GeSi2 (space group P-3m1), -3% biaxial strain in the (0001) plane / SCAN+rVV10 / calculated band gap: 0.41 eV